Relaxed structures from a DFT study of the reaction HI* → H* + I* on Ir(111) precovered with 2.9 CH2CHCH2 per nm²

They can include metastable forms and reference structures, such as a clean host or a free molecule. Learned potentials proposed many of the starting structures, and made any amorphous part.

A slab (C9H15Ir96), relaxed in rev-vdW-DF2 with the first 64 atoms held:
120
Lattice="10.9144 0 0 -5.4572 9.4522 0 0 0 27.5" pbc="T T F"
Ir 1.364 0.788 6
Ir 4.093 0.788 6
Ir 6.822 0.788 6
Ir 9.55 0.788 6
Ir 0 3.151 6
Ir 2.729 3.151 6
Ir 5.457 3.151 6
Ir 8.186 3.151 6
Ir -1.364 5.514 6
Ir 1.364 5.514 6
Ir 4.093 5.514 6
Ir 6.822 5.514 6
Ir -2.729 7.877 6
Ir 0 7.877 6
Ir 2.729 7.877 6
Ir 5.457 7.877 6
Ir 0 0 8.228
Ir 2.729 0 8.228
Ir 5.457 0 8.228
Ir 8.186 0 8.228
Ir -1.364 2.363 8.228
Ir 1.364 2.363 8.228
Ir 4.093 2.363 8.228
Ir 6.822 2.363 8.228
Ir -2.729 4.726 8.228
Ir 0 4.726 8.228
Ir 2.729 4.726 8.228
Ir 5.457 4.726 8.228
Ir -4.093 7.089 8.228
Ir -1.364 7.089 8.228
Ir 1.364 7.089 8.228
Ir 4.093 7.089 8.228
Ir 0 1.575 10.456
Ir 2.729 1.575 10.456
Ir 5.457 1.575 10.456
Ir 8.186 1.575 10.456
Ir -1.364 3.938 10.456
Ir 1.364 3.938 10.456
Ir 4.093 3.938 10.456
Ir 6.822 3.938 10.456
Ir -2.729 6.301 10.456
Ir 0 6.301 10.456
Ir 2.729 6.301 10.456
Ir 5.457 6.301 10.456
Ir -4.093 8.665 10.456
Ir -1.364 8.665 10.456
Ir 1.364 8.665 10.456
Ir 4.093 8.665 10.456
Ir 1.364 0.788 12.684
Ir 4.093 0.788 12.684
Ir 6.822 0.788 12.684
Ir 9.55 0.788 12.684
Ir 0 3.151 12.684
Ir 2.729 3.151 12.684
Ir 5.457 3.151 12.684
Ir 8.186 3.151 12.684
Ir -1.364 5.514 12.684
Ir 1.364 5.514 12.684
Ir 4.093 5.514 12.684
Ir 6.822 5.514 12.684
Ir -2.729 7.877 12.684
Ir 0 7.877 12.684
Ir 2.729 7.877 12.684
Ir 5.457 7.877 12.684
Ir 5.451 0.011 14.889
Ir 8.207 0.003 14.936
Ir 1.373 2.342 14.908
Ir 9.559 2.344 14.901
Ir 4.101 2.366 14.917
Ir 6.844 2.359 14.932
Ir 0.007 4.721 14.899
Ir 2.753 4.723 14.892
Ir 5.465 4.719 14.929
Ir 8.183 4.72 14.893
Ir -1.37 7.103 14.887
Ir 1.378 7.097 14.884
Ir 4.116 7.101 14.936
Ir 6.821 7.087 14.914
Ir -5.447 9.437 14.922
Ir -2.728 9.451 14.926
Ir 5.482 1.576 17.047
Ir -2.679 6.283 17.033
Ir 2.687 6.307 17.044
Ir 0.055 1.585 17.062
Ir -1.325 3.944 17.061
Ir 1.358 3.942 17.064
Ir 4.055 3.959 17.146
Ir 0.009 6.3 17.073
Ir 1.324 8.645 17.062
Ir 2.765 1.601 17.165
Ir 8.182 1.581 17.169
Ir 6.874 3.944 17.15
Ir 5.482 6.264 17.169
Ir -4.073 8.621 17.157
Ir 4.09 8.622 17.198
Ir -1.35 8.662 17.191
C 3.281 1.154 19.188
C 6.676 4.483 19.199
C 4.202 4.599 19.181
C 5.478 5.372 19.164
C -3.477 8.499 19.201
C -2.12 9.118 19.177
C 9.454 0.592 19.28
C 8.311 1.473 19.303
C 3.94 8.616 19.345
H -0.471 1.068 19.387
H 4.237 1.616 19.479
H 3.329 5.196 19.487
H 7.588 4.978 19.563
H -3.475 7.459 19.553
H 7.389 1.035 19.704
H 8.517 2.477 19.687
H 2.986 8.184 19.666
H 2.462 1.582 19.794
H 6.508 3.544 19.753
H 4.242 3.673 19.778
H 5.52 6.256 19.824
H 4.818 8.114 19.756
H -1.354 8.649 19.818
H -4.206 9.091 19.781
